- trigonal ordered Sc0.25Al0.75N in P3m1, (0001) plane strained biaxially by -3%: SevenNet-l3i5 (machine-learned potential) atomic volume 11.2 Å^3/atom
- tetragonal CaAuGaAl2 in I4mm: HSE (remark: without LO-TO splitting) maximum zone-center phonon frequency (no LO-TO splitting) 278 cm^-1
- monoclinic Mg2Sn2P3As in C2: PET-MAD-S 1.6 (machine-learned potential) (remark: without LO-TO splitting) maximum zone-center phonon frequency (no LO-TO splitting) 348 cm^-1
- hexagonal BaBi in P-62m: AK13 orientationally averaged effective hole mass (harmonic average) 0.866 mₑ
- hexagonal Mg2Ge in P-62m: PET-MAD-S 1.6 (machine-learned potential) ΔEf -0.26 eV/atom; vs measured: Mg2Ge (Fm-3m): formation enthalpy -114 kJ/mol
- tetragonal RuCu3Al4 in P4/mmm: OFR2 ΔEf -0.35 eV/atom
- tetragonal MgAu2S4 in I4_1/a: optPBE-vdW orientationally averaged effective hole mass (harmonic average) 1.114 mₑ
- Al4PBiSb2 in P-4m2: GGA-PBEsol calculated VBM–CBM gap 0.44 eV
- tetragonal FeCo2NiN in P4/mmm: GGA-PBEsol calculated VBM–CBM gap 0.00 eV
- orthorhombic B3N2P in C222: r²SCAN ΔEf -0.51 eV/atom
- triclinic H2AlCl5 in P1: G0W0+BSE electron–hole binding energy of the lowest direct excitonic state 1.693 eV, energy of the first bright exciton 7.243 eV, BSE refractive index at 589 nm 1.656
- hexagonal Ta4GeSiN2 in P-6m2: r²SCAN atomic volume 13.7 Å^3/atom
- tetragonal ScIr2Ga2 in I4/mmm: GGA-PBEsol density ρ 11.32 g cm⁻³, mean NN distance 2.541 Å, lattice parameter a 4.130 Å, cell length c 9.785 Å, avg. NN distance at the Sc site (16 neighbors) 3.175 Å
- orthorhombic WPt2 in Immm, P = 4 GPa: HISS DOS within ~0.2 eV of EF 0.393 states/eV per atom, average Fermi velocity 7.387 10⁵ m/s
- L21 Co2FeSi, under uniaxial strain of -3.6% in the [001] direction, other dimensions fixed: r²SCAN softest optical mode frequency at q = 0 (negative if unstable) 279.6 cm^-1
- monoclinic Y2B2O4SeS in Cm: r2SCAN+D3(BJ) mean clamped-ion dielectric constant 3.761, zero-frequency electronic refractive index (directional average) 1.939